{"formula": "surface reaction NH2(a) → NH(a) + H(a) on Mo(110) at a pre-existing NH coverage of 12.5 nm⁻²", "case": "surface cell area 1.12 nm²", "xc": "RPBE//rev-vdW-DF2", "remark": "the layer rearranges into a higher form than its reference, and a lower one may exist; the barrier may be too high, as the path starts above the reactants' lowest state", "reverse activation energy relative to the separately adsorbed products [eV]": 1.36}